First-principles data

Q: What does r2SCAN+SOC give for electrons in rhombohedral Ag3BiS3 [No. 161] (remark: The undoped crystal's own electrons and holes change the coefficient by 10 μV/K or more up to 10¹⁹ per cm³ at 900 K, and the second set's often at heavier doping and lower temperature too. Those values hang on the gap, and on giving electrons and holes the same relaxation time. r2SCAN usually makes a gap too narrow. HSE06 gives these bands a gap of 1.28 eV)?
A: The maximum power factor divided by relaxation time at 300 K is 8.8 ×10¹⁰ W/(m K² s), the maximum power factor divided by relaxation time at 600 K is 18 ×10¹⁰ W/(m K² s) and the maximum power factor divided by relaxation time at 900 K is 24 ×10¹⁰ W/(m K² s).

Task: estimate the r2SCAN+SOC result for electrons in Zn2InPN4 [Pmn21].
Answer: maximum power factor divided by relaxation time at 300 K 2.1 ×10¹⁰ W/(m K² s), maximum power factor divided by relaxation time at 600 K 5.8 ×10¹⁰ W/(m K² s) and maximum power factor divided by relaxation time at 900 K 10 ×10¹⁰ W/(m K² s)

Q: What does HSE06+SOC give for holes in tetragonal Ta2Rh2GaSb [No. 122]?
A: The maximum power factor divided by relaxation time at 300 K is 12 ×10¹⁰ W/(m K² s), the maximum power factor divided by relaxation time at 600 K is 32 ×10¹⁰ W/(m K² s) and the maximum power factor divided by relaxation time at 900 K is 45 ×10¹⁰ W/(m K² s).

Task: estimate the r2SCAN+SOC result for electrons in tetragonal potassium tetrafluoroaluminate [No. 123].
Answer: maximum power factor divided by relaxation time at 300 K 3.1 ×10¹⁰ W/(m K² s), maximum power factor divided by relaxation time at 600 K 8.8 ×10¹⁰ W/(m K² s) and maximum power factor divided by relaxation time at 900 K 16 ×10¹⁰ W/(m K² s)

Q: What does r2SCAN+SOC give for holes in tetragonal gallium niobate [No. 82] (remark: The holes are so heavy that they may hop rather than move in bands, which the calculation assumes)?
A: The maximum power factor divided by relaxation time at 300 K is 24 ×10¹⁰ W/(m K² s), the maximum power factor divided by relaxation time at 600 K is 30 ×10¹⁰ W/(m K² s) and the maximum power factor divided by relaxation time at 900 K is 30 ×10¹⁰ W/(m K² s).

Q: What does HSE06+SOC give for holes in LaInPO [R-3m]?
A: The maximum power factor divided by relaxation time at 300 K is 7.1 ×10¹⁰ W/(m K² s), the maximum power factor divided by relaxation time at 600 K is 14 ×10¹⁰ W/(m K² s) and the maximum power factor divided by relaxation time at 900 K is 21 ×10¹⁰ W/(m K² s).

Q: What does r2SCAN+SOC give for holes in C10H14CdN4O4 [P-1]?
A: The maximum power factor divided by relaxation time at 300 K is 8.1 ×10¹⁰ W/(m K² s), the maximum power factor divided by relaxation time at 600 K is 8.6 ×10¹⁰ W/(m K² s) and the maximum power factor divided by relaxation time at 900 K is 8.3 ×10¹⁰ W/(m K² s).

Q: What does HSE06+SOC give for holes in 1T-platinum diselenide [No. 164]?
A: The peak thermoelectric power factor per relaxation time at 600 K for a thermopower magnitude of 100 μV/K or more is 13 ×10¹⁰ W/(m K² s) and the peak thermoelectric power factor per relaxation time at 900 K for a thermopower magnitude of 100 μV/K or more is 29 ×10¹⁰ W/(m K² s).

Task: estimate the r2SCAN+SOC result for holes in epsilon-Bi2O3 [Pccn].
Answer: peak thermoelectric power factor per relaxation time at 300 K for a thermopower magnitude of 100 μV/K or more 5.5 ×10¹⁰ W/(m K² s)

Task: estimate the r2SCAN+SOC result for holes in rhombohedral magnesium zirconate [No. 148].
Answer: maximum power factor divided by relaxation time at 300 K 34 ×10¹⁰ W/(m K² s), maximum power factor divided by relaxation time at 600 K 34 ×10¹⁰ W/(m K² s) and maximum power factor divided by relaxation time at 900 K 32 ×10¹⁰ W/(m K² s)

Q: What does r2SCAN+SOC give for electrons in hexagonal Ga2P3O9F3 [No. 176]?
A: The maximum power factor divided by relaxation time at 300 K is 3.1 ×10¹⁰ W/(m K² s), the maximum power factor divided by relaxation time at 600 K is 8.4 ×10¹⁰ W/(m K² s) and the maximum power factor divided by relaxation time at 900 K is 15 ×10¹⁰ W/(m K² s).

Q: What does r2SCAN+SOC give for electrons in tetragonal Ba3In2O6 [No. 139]?
A: The maximum power factor divided by relaxation time at 300 K is 2.9 ×10¹⁰ W/(m K² s), the maximum power factor divided by relaxation time at 600 K is 8.2 ×10¹⁰ W/(m K² s) and the maximum power factor divided by relaxation time at 900 K is 14 ×10¹⁰ W/(m K² s).